Simulation summary

[a dielectric-dependent hybrid + SOC] β-Ga2O3/β-Al1.5In0.5O3 interface, pseudomorphic on β-Al0.75In0.5Ga0.75O3(001) (remark: this method failed a lab check: barrier for holes): valence band offset ΔE_v (positive if lower in the second layer) = 0.355 eV
[r²SCAN+rVV10] rhombohedral Ni3C (01-12) on a hexagonal AlN (10-10) substrate: minimum distance across the interface d_min = 1.92 Å, interface dipole Δ = 0.382 eV
[r²SCAN+rVV10 with HSE06 band edges] cubic NaCl (100)/tetragonal AgIn5Se8 (001) heterostructure: valence band offset ΔE_v (positive if lower in the substrate) = -1.95 eV, conduction band offset ΔE_c (positive if lower in the substrate) = 3.56 eV
[r²SCAN+rVV10] face-centered cubic Ag (111) on a SiC (110) (F-43m) substrate: minimum distance across the interface d_min = 2.26 Å, interface dipole Δ = -0.617 eV
[HSE06 + SOC] InAs/In0.25Al0.75As0.5625Sb0.4375 interface, pseudomorphic on In0.75Al0.25As(001): valence band offset ΔE_v (positive if lower in the second layer) = 0.0397 eV, calculated bandgap of the first layer = 0.316 eV
[HSE06 hybrid DFT] ZnAl2O4 spinel: calculated min. direct gap = 5.99 eV
[r2SCAN meta-GGA] BeAl2O4 [Pnma]: ρ_calc = 3.71 g/cc, energy above the convex hull of competing phases = -16 meV atom⁻¹, cohesion energy = 6.42 eV/atom; vs experiment: density = 3.69 g/cm³ (theoretical density)
[r²SCAN+rVV10] Fm-3m Pb(110) on Pmc21 AlGaN2(100) [wurtzite (11-20)], fit 3 (remark: this method failed a lab check: work of separation): interfacial work of separation = 0.723 J/m2
[r2SCAN meta-GGA] ordered Ta0.5Nb0.5N [P-6m2]: compression modulus = 347 GPa
[r²SCAN+rVV10] LaCuSn [P63/mmc]: formation enthalpy = -0.7 eV/atom
[r²SCAN+rVV10] scheelite CaWO4 (001) on an orthorhombic TlF (100) substrate: interfacial work of separation = 0.331 J/m2, minimum distance across the interface d_min = 3.19 Å, interface dipole Δ = 0.569 eV
[r²SCAN+rVV10 with HSE06 band edges] vertical HfSSe/WSSe heterostructure of monolayers: conduction band offset ΔE_c (positive if lower in the bottom layer) = -1.44 eV
[r²SCAN+rVV10 with HSE06 band edges] vertical Mo0.5W0.5S2/WSeS heterostructure of monolayers: conduction band offset ΔE_c (positive if lower in the bottom layer) = 0.00400 eV
[r²SCAN+rVV10] hexagonal TaS2 (0001) on a tetragonal TiAl (001) substrate, coincidence cell 3: interfacial work of separation = 3.80 J/m2, minimum distance across the interface d_min = 2.36 Å, work function of the film minus that of the substrate = 1.39 eV
[r²SCAN+rVV10] hexagonal VB2 (10-12) on a cubic Li3Sb (100) substrate, coincidence cell 3 (remark: this method failed a lab check: work of separation): interfacial work of separation = 2.05 J/m2
[r²SCAN+rVV10] Fd-3m NdMg2(111) on P63mc AlN(0001)A: minimum distance across the interface d_min = 2.38 Å, interface dipole Δ = 0.0555 eV
[r2SCAN meta-GGA] Mn2FeB2 [Cmmm]: ρ_calc = 6.96 g/cc, energy above the convex hull of competing phases = 102 meV atom⁻¹, cohesion energy = 4.97 eV/atom, total DOS at the Fermi energy = 0.39 per eV per atom
[r2SCAN meta-GGA] D022 TaAl3 [I4/mmm]: modulus of rigidity (G) = 115 GPa, Young's modulus (Y) = 272 GPa
[r²SCAN+rVV10 with HSE06 band edges] tetragonal MgF2 (100)/rhombohedral RbDyO2 (0001) heterostructure (remark: 4f levels left out): valence band offset ΔE_v (positive if lower in the substrate) = -8.42 eV, conduction band offset ΔE_c (positive if lower in the substrate) = -3.82 eV
[HSE06 + SOC] In0.625Ga0.375As/In0.4375Al0.5Ga0.0625As0.75P0.25 interface, pseudomorphic on InP(001): conduction band offset ΔE_c (positive if lower in the first layer) = 0.691 eV, valence band offset ΔE_v (positive if lower in the second layer) = 0.319 eV, calculated bandgap of the first layer = 0.536 eV, calculated bandgap of the second layer = 1.55 eV
[r²SCAN+rVV10] monoclinic BiVO4 (010) on a triclinic HfZrO4 (001) [baddeleyite (001)] substrate: interfacial work of separation = 2.28 J/m2, minimum distance across the interface d_min = 2.19 Å, interface dipole Δ = 0.170 eV
[r²SCAN+rVV10] cubic CdSe (110) on a rhombohedral RbTbSe2 (10-14) substrate: interfacial work of separation = 0.542 J/m2, minimum distance across the interface d_min = 2.71 Å, interface dipole Δ = 1.29 eV
[r²SCAN+rVV10] Fm-3m Cu(111) on P63/mmc BN(0001): minimum distance across the interface d_min = 3.06 Å, interface dipole Δ = 1.25 eV
[r2SCAN meta-GGA] interface between TiGe2 and InGaAs2 (110): interfacial energy = 0.772 J/m2
[r2SCAN meta-GGA] Ti3TaO [Pm-3m], (100) surface: surface energy γ = 2.0 J/m2
[r²SCAN+rVV10] cubic ZnSe (110) on a monoclinic Ba3As14 (010) substrate, coincidence cell 2: interfacial work of separation = 0.535 J/m2, minimum distance across the interface d_min = 2.49 Å, interface dipole Δ = 0.482 eV
[r2SCAN meta-GGA] HfNF [P21/m]: magnetization M = 0.0 μB/atom
[HSE06 hybrid DFT] CdAs2 [I4122]: calculated min. direct gap = 1.50 eV, calculated E_g (with SOC) = 0.93 eV; vs experiment: band gap = 1.0 eV (approximate value, crystalline)
[r²SCAN+rVV10 with HSE06 band edges] L12 NbRh3 (100) on an α-Mg3Sb2 (0001) substrate (remark: this method failed a lab check: a barrier's change between two metals on one substrate): electron barrier height = -0.417 eV, hole barrier height = 0.934 eV
[r²SCAN+rVV10 with HSE06 band edges] cubic RbCl (100)/tetragonal AgYTe2 (100) heterostructure: valence band offset ΔE_v (positive if lower in the substrate) = -1.24 eV, conduction band offset ΔE_c (positive if lower in the substrate) = 3.62 eV
[r2SCAN meta-GGA] ordered In0.8Ga0.2N [Cmc21]: compression modulus = 149 GPa
[r²SCAN+rVV10] L21 Co2FeAl (100) on an orthorhombic CaZrO3 (010) substrate, coincidence cell 2: minimum distance across the interface d_min = 1.88 Å, interface dipole Δ = 0.756 eV